Calculated properties

## CNb₂ (space group Pnma), manganese dopant on a niobium site (site 2 of 2), 1 in 16
r²SCAN results
density of states within about 0.4 eV of the Fermi energy: 0.390 states/eV per atom
spin polarization ratio near the Fermi energy: 4.86 %
net μ_spin per cell: 1.8 μB
largest on-site spin moment: 2.664 μB

## AgInNb (space group Cmcm)
LDA results
density of states within about 0.4 eV of the Fermi energy: 0.948 states/eV per atom